Calculated properties

Task: estimate the the learned potential PET-MAD, at its own relaxed structure and not DFT's result for As2O2S (space group Pmn21, #31).
Answer: volume by a learned potential 20.42 Å³ per atom, formation energy by a learned potential -0.885 eV per atom and energy above rivals by a learned potential 59 meV per atom

Task: estimate the r2SCAN+rVV10 result for Li3AuSe2 (space group R-3c, #167) (remark: without LO-TO splitting).
Answer: top optical phonon 325 cm⁻¹